Computed values

Cu₃SbS₃ [P2₁2₁2₁, No. 19] was studied in r²SCAN+rVV10, where its ρ_calc equals 5.19 g/cm3, its decomposition energy (negative if stable) equals 42 meV atom⁻¹ and its cohesive energy of the solid equals 3.74 eV atom⁻¹. In the lab, Cu3SbS3 (skinnerite, monoclinic, P21/c) shows a density of 5.07 g/cm³ (single crystal).
Within r²SCAN+rVV10, Cu₂B₂SeS₃ [C2, No. 5] is found to have a ρ_calc of 4.61 g/cm3, a decomposition energy (negative if stable) of 17 meV atom⁻¹ and a cohesive energy of the solid of 4.49 eV atom⁻¹.
Ce3Ni6Si2 [Im-3m] was studied in r²SCAN, where its ρ_calc equals 8.16 g/cm3, its decomposition energy (negative if stable) equals 26 meV atom⁻¹, its cohesive energy of the solid equals 5.02 eV atom⁻¹ and its electronic DOS g(EF) equals 0.94 per eV per atom.
Within r²SCAN, CaB₂C₆ [Fmm2, No. 42] is found to have a ρ_calc of 2.17 g/cm3, a decomposition energy (negative if stable) of 41 meV atom⁻¹ and a cohesive energy of the solid of 6.89 eV atom⁻¹.
Within r²SCAN, Dy3Ag3Sb4 [I-43d] is found to have a ρ_calc of 8.89 g/cm3 and a decomposition energy (negative if stable) of 118 meV atom⁻¹.
Ta₈Nb₃W₂ [P1̄, No. 2] was studied in r²SCAN, where its ρ_calc equals 15.15 g/cm3, its decomposition energy (negative if stable) equals 5 meV atom⁻¹, its cohesive energy of the solid equals 7.64 eV atom⁻¹ and its electronic DOS g(EF) equals 1.04 per eV per atom.
TlAl₁₅As₁₆S₄₈ [Cm, No. 8] was studied in optB86b-vdW, where its ρ_calc equals 3.21 g/cm3 and its decomposition energy (negative if stable) equals 57 meV atom⁻¹.
Within r²SCAN, LaScSi [I4/mmm] is found to have a ρ_calc of 4.57 g/cm3, a decomposition energy (negative if stable) of -28 meV atom⁻¹, a cohesive energy of the solid of 4.91 eV atom⁻¹ and an electronic DOS g(EF) of 0.55 per eV per atom.
defect pyrochlore CsW₂O₆ was studied in PBEsol, where its ρ_calc equals 7.20 g/cm3, its decomposition energy (negative if stable) equals 33 meV atom⁻¹ and its electronic DOS g(EF) equals 0.68 per eV per atom.
CeCrSbO6 [P-31c] was studied in r²SCAN+U, where its ρ_calc equals 6.04 g/cm3 and its decomposition energy (negative if stable) equals 41 meV atom⁻¹.
Within r²SCAN+U, NiCr₂O₄ [Imma, No. 74] is found to have a ρ_calc of 5.21 g/cm3 and a decomposition energy (negative if stable) of 22 meV atom⁻¹. Experiment gives NiCr2O4 (spinel, Fd-3m) a density of 5.27 g/cm³.
Within r²SCAN, Cs₂AuPS₄ [Pbcm, No. 57] is found to have a ρ_calc of 4.06 g/cm3, a decomposition energy (negative if stable) of -37 meV atom⁻¹ and a cohesive energy of the solid of 3.44 eV atom⁻¹.
Within r²SCAN, La₂N [R3̄m, No. 166] (spin-unpolarized) is found to have a ρ_calc of 6.05 g/cm3, a cohesive energy of the solid of 5.20 eV atom⁻¹ and an electronic DOS g(EF) of 1.068 per eV per atom.
Within r²SCAN, Sr₂ZrO₄ [Pbam, No. 55] is found to have a ρ_calc of 5.23 g/cm3, a decomposition energy (negative if stable) of 29 meV atom⁻¹ and a cohesive energy of the solid of 6.32 eV atom⁻¹.
HgZn₂Te₂S [Cmc2₁, No. 36] was studied in r²SCAN+rVV10, where its ρ_calc equals 6.36 g/cm3, its decomposition energy (negative if stable) equals 81 meV atom⁻¹ and its cohesive energy of the solid equals 2.51 eV atom⁻¹.
Within HSEsol, SrCa3Ni4(SO4)8 [C2] is found to have a ρ_calc of 3.48 g/cm3 and a decomposition energy (negative if stable) of 12 meV atom⁻¹.
Within r²SCAN, Y₃Ni₃Zn [Cmcm, No. 63] is found to have a ρ_calc of 6.41 g/cm3, a cohesive energy of the solid of 4.38 eV atom⁻¹ and an electronic DOS g(EF) of 0.588 per eV per atom.
ZrGe₂O₆ [P3̄1m, No. 162] was studied in LDA, where its ρ_calc equals 6.01 g/cm3 and its decomposition energy (negative if stable) equals 47 meV atom⁻¹.
Within r²SCAN, Ta₃W₂ [I4/mmm, No. 139] is found to have a ρ_calc of 17.73 g/cm3, a decomposition energy (negative if stable) of 5 meV atom⁻¹, a cohesive energy of the solid of 8.05 eV atom⁻¹ and an electronic DOS g(EF) of 0.86 per eV per atom.
Within r²SCAN+rVV10, LiBS₂ [I4̄2d, No. 122] is found to have a ρ_calc of 2.33 g/cm3, a decomposition energy (negative if stable) of -8 meV atom⁻¹ and a cohesive energy of the solid of 4.43 eV atom⁻¹.
Ba₂BiTaO₆ [C2/m, No. 12] was studied in r²SCAN+rVV10, where its ρ_calc equals 8.09 g/cm3, its decomposition energy (negative if stable) equals 6 meV atom⁻¹ and its cohesive energy of the solid equals 6.08 eV atom⁻¹.
BaY2S4 [Pnma] was studied in r²SCAN, where its ρ_calc equals 4.07 g/cm3, its decomposition energy (negative if stable) equals -74 meV atom⁻¹ and its cohesive energy of the solid equals 5.64 eV atom⁻¹. In experiments on BaY2S4 (Pnma), the density is 4.1 g/cm³ (CaFe2O4 type, pycnometry).
alpha-ThSiO₄ was studied in r²SCAN, where its ρ_calc equals 6.65 g/cm3, its decomposition energy (negative if stable) equals -19 meV atom⁻¹ and its cohesive energy of the solid equals 7.29 eV atom⁻¹. In experiments on it, the density is 6.7 g/cm³ (tetragonal, 298 K).
Within r²SCAN, ScHf₄N₆ [Cmcm, No. 63] is found to have a ρ_calc of 10.62 g/cm3, a decomposition energy (negative if stable) of 23 meV atom⁻¹, a cohesive energy of the solid of 7.23 eV atom⁻¹ and an electronic DOS g(EF) of 0.10 per eV per atom.